amorphous Al2O3 with 7.2 OH per nm², C atom (in C12H33HfN4; bonded to 3 H and C; 1.1 Å above the adsorbate-free surface's top heavy atom) of reacted Hf(NEtMe)4 (turned into C12H33HfN4 (with H from the slab, on O)), coverage 0.45 per nm²
functional: PBEsol ΔSCF on r2SCAN+rVV10 geometries
remark: not checked against measurements; one small patch, and a learned potential made the glass; the surface is metastable, as it has a lower form; other products may be lower
C 1s core-level shift vs. C bound to 3 H and another C in gas-phase TEMAH: 0.25 eV